{"compound": "CH2OH* dissociation into CH2* and OH* on the Si/Ti-terminated Ti5Si3(0001) surface", "method": "harmonic transition-state theory on rev-vdW-DF2", "remark": "this method missed its lab check on barriers; the program warned about an electronic state", "log10 of the forward rate constant in s⁻¹ at 200 °C": 12.1, "log10 of the forward rate constant in s⁻¹ at 300 °C": 12.3, "log10 of the forward rate constant in s⁻¹ at 400 °C": 12.4, "log10(k_rev/s⁻¹) at 300 °C, per site at unit coverages": -7.7}
{"compound": "beta-Ga2O3", "system": "C interstitial defect, charge +3, spin 1/2, about Cs symmetry, nucleus: Ga with 4 O at 1.79 to 1.96 Å, 2.68 Å from the atom with the most spin", "method": "PBEsol on HSE06 geometries", "remark": "this charge is never the stable one; the isotropic part lacks core polarization", "A_iso(⁶⁹Ga) [MHz]": 226, "⁶⁹Ga anisotropic hyperfine parameter b (A∥ = a + 2b) [MHz]": 7.00}
{"compound": "gas-phase reaction SiF4 + H2S → SiF3(SH) + HF", "method": "CCSD(T)//PBE0-D3(BJ)", "remark": "not checked against measurements", "reaction enthalpy ΔHr at T = 298 K [kJ mol⁻¹]": 96.0}
{"compound": "interstitial H near the interface of SiO2 on 4H-SiC(1-100)", "system": "2.3 Å into the amorphous SiO2 from interface 1, bonded to 1 O at charge +1, bonded to 1 O at charge -1", "method": "HSE", "remark": "one site in one model; the H stays a proton, with its electrons on the stack's own atoms; this method missed its lab check", "isotropic C-13 HFC of the atom with the most spin, q = 0 [MHz]": 107.2}
{"compound": "amorphous-phase InGaZnO4", "system": "O atom (of a hydroxyl; neighbours Ga at 1.95 Å (which has 4 O), In at 2.24 Å (6 O), In at 2.57 Å (5 O); H at 0.969 Å; 0.97 Å from the defect) at interstitial H (charge +1; as a hydroxyl; nearest metals Ga at 2.5 Å, In at 2.6 Å, In at 2.8 Å, Zn at 2.8 Å and Ga at 2.8 Å), 1 eV broadening, energy scale calibrated to ZnO's measured peak", "method": "LAK with a full core hole on r²SCAN geometries", "remark": "not checked against measurements; a learned potential made the glass", "O K-edge absorption cross section at the 1st of 3 peaks [Mb]": 1.72, "maximum cross-section σ_max of O K-edge absorption peak 2 of 3 [Mb]": 1.02, "absolute height of the 3rd of 3 oxygen K-edge absorption peaks [Mb]": 0.46}
{"compound": "bixbyite In2O3", "space_group": "Ia-3, #206", "system": "Cu replacing In, charge +1, spin 3/2, on the In site with 6 O at a mean 2.18 Å, about C1 symmetry, nucleus: In with 5 O at 2.09 to 2.18 Å, 3.49 Å from the atom with the most spin", "method": "DD-PBE0 on HSE06 geometries", "remark": "the ground state is unsure", "CQ(¹¹⁵In) [MHz]": -143, "Voronoi spin population of the atom [electrons]": -0.007}
{"compound": "HCN/HfSi(210) (Si termination, lattice parameters b < c < a)", "method": "detailed balance with unit sticking on optB88-vdW//rev-vdW-DF2", "remark": "the same calculation in rev-vdW-DF2 missed its lab check on binding energies", "log10(kd/s⁻¹) for desorption at 200 °C": -0.4, "log10(kd/s⁻¹) for desorption at 300 °C": 2.6, "log10(kd/s⁻¹) for desorption at 400 °C": 4.7}
{"compound": "gaseous dmamp⁺", "system": "rearranged, cation of: 1-dimethylamino-2-methyl-2-propoxyl radical", "method": "ωB97M-V//ωB97X-D3(BJ)", "lowest-energy spin multiplicity": 1}
{"compound": "reaction Rh(CH2CHCCH2)(Cp)* → Rh(Cp)* + CH2CHCCH2* on Rh(211)", "method": "RPBE//rev-vdW-DF2", "remark": "this method puts whole depositions too far uphill", "ΔE_rxn (species adsorbed separately) [eV]": -0.14}
{"compound": "Si3N4", "space_group": "P63/m", "system": "β-Si3N4-type structure, in tension along [2-1-13], other stresses relaxed", "method": "r²SCAN", "true stress in tension at 1% strain [GPa]": 3.15, "true stress in tension at 2.5% strain [GPa]": 7.89, "true stress in tension at 5% strain [GPa]": 15.7, "true stress in tension at 7.5% strain [GPa]": 23.2, "true stress in tension at 10% strain [GPa]": 30.2, "true stress in tension at 12.5% strain [GPa]": 36.6}
{"compound": "Ir(hfac)(CO)* dissociation to Ir(CO)* + hfac* on the (111) facet of iridium", "system": "hfac: hexafluoroacetylacetonate", "method": "rev-vdW-DF2", "remark": "this method missed its lab check; DFT didn't follow the whole path", "ETS − EIS, with the adsorbed reactant as initial state [eV]": 0.68}
{"compound": "H2S on amorphous SiO2 with 4.1 Si-CH3 groups/nm²", "system": "coverage 0.69 per nm², intact", "method": "HSE06-D3//r²SCAN+rVV10", "remark": "not checked against measurements; one small patch, and a learned potential made the glass", "adsorption energy E_ads (negative = exothermic) [eV]": -0.44}
{"compound": "amorphous In-Ga-Zn oxide (In:Ga:Zn = 5:1:3)", "system": "In atom (neighbours O at 2.13, 2.16, 2.16, 2.20, 2.24 and 2.25 Å; nearest metal Ga at 2.90 Å; 2.87 Å from the defect) at interstitial H (charge 0; as H on metal; nearest metals Zn at 1.7 Å, In at 2.7 Å, In at 2.9 Å, Zn at 2.9 Å and In at 3.5 Å)", "method": "r²SCAN", "remark": "a learned potential made the glass; the structure isn't a minimum in HSE06; this method's Ga and In couplings were 30 to 70% too small in two measured radicals; the isotropic part lacks core polarization; this form is never the stable one in HSE06", "isotropic hyperfine constant A_iso of ¹¹⁵In [MHz]": -43.6, "principal ¹¹⁵In hyperfine coupling constant of least magnitude [MHz]": -42.5, "principal value of A(¹¹⁵In) with the second-largest magnitude [MHz]": -43.6, "largest-magnitude principal value of the ¹¹⁵In hyperfine tensor [MHz]": -44.7}
{"compound": "a single S adatom on bare TiN(100)", "method": "transition-state theory on r²SCAN+rVV10", "remark": "this method missed its lab check on barriers; the program warned about an electronic state", "hopping rate per path in the easiest direction at 25 °C [s⁻¹]": 1e+08, "hopping rate per path in the easiest direction at 100 °C [s⁻¹]": 7.3e+08, "hopping rate per path in the easiest direction at 250 °C [s⁻¹]": 7.1e+09, "hopping rate per path in the easiest direction at 400 °C [s⁻¹]": 2.5e+10}
{"compound": "Zn(hfac) adsorbed on Ru(0001)", "system": "hfac: hexafluoroacetylacetonate", "method": "rev-vdW-DF2", "remark": "some starts fell apart, so it may be short-lived", "net charge of the adsorbed species by Bader analysis [e]": -0.95, "adsorbate-induced work function change, one adsorbate per 1.59 nm² [eV]": 0.03, "wavenumber of the stiffest harmonic adsorbate mode [cm-1]": 3050}
{"compound": "w-Al0.67Sc0.33N with Mg at 6.25% of the metal sites and charge-balancing vacancies at 2.08% of the N sites", "system": "stress-free, one quasi-random Al29Sc16Mg3N47 cell", "method": "r²SCAN+rVV10", "open-circuit LA velocity along c, vL^D [km s⁻¹]": 8.53}